First-principles data

* Mg4CdS5 (P3m1): r²SCAN+rVV10 bulk modulus K 61 GPa
* Mn₄Cu₂Ga₂N (#123): r2SCAN bulk modulus K 101 GPa
* BiGeTe3 (P-31m): r2SCAN bulk modulus K 16 GPa
* Fe₄Ni₃ (#2): r²SCAN+rVV10 bulk modulus K 195 GPa
* V₂Cr₂C₃ (#63): r2SCAN bulk modulus K 236 GPa
* BiSbSeBr (#166): r²SCAN+rVV10 bulk modulus K 24 GPa
* Li₃SmCl₆ (#146): r²SCAN+rVV10 bulk modulus K 30 GPa
* CaCd₂As₂ (#164): r2SCAN bulk modulus K 55 GPa
* BaSn₃ (#194): r²SCAN+rVV10 bulk modulus K 35 GPa
* Ta₄GaB (#125): r2SCAN bulk modulus K 228 GPa
* Heusler LuPd₂In: r2SCAN bulk modulus K 124 GPa
* Hg₃Cd₈WTe₁₂ (#1): r²SCAN+rVV10 bulk modulus K 40 GPa